Q: What does r2SCAN give for monoclinic VMgSbO6 (space group Cm)?
A: The mean electron mass is 3.40 m_e.

Task: estimate the TASK result for rhombohedral TiCaH6 (space group R-3m).
Answer: mean electron mass 0.55 m_e

Q: What does PBEsol give for monoclinic ordered In0.1Ga0.1Al0.8As0.4P0.6 (space group Pm) (-1.5% equibiaxial strain in (001)) (remark: doubtful)?
A: The mean electron mass is 0.33 m_e.

Q: What does BEEF-vdW give for monoclinic GeSi5 (space group P2/c) (+1% equibiaxial strain in (001))?
A: The mean electron mass is 0.29 m_e.

Q: What does r2SCAN+D3(BJ) give for α-tetrathiafulvalene (C6H4S4) (remark: doubtful)?
A: The mean electron mass is 1.32 m_e.

Task: estimate the r2SCAN+D3(BJ) result for monoclinic GeH3BCl5NSi (space group P2_1/m) (pressurized to 2 GPa).
Answer: mean electron mass 2.27 m_e

Q: What does r2SCAN give for ScAl2GaN4 (space group Cmmm)?
A: The mean electron mass is 0.56 m_e.

Task: estimate the r2SCAN result for cubic AuScSr2O6 (space group Fm-3m) (pressurized to 9 GPa) (remark: doubtful).
Answer: mean electron mass 0.49 m_e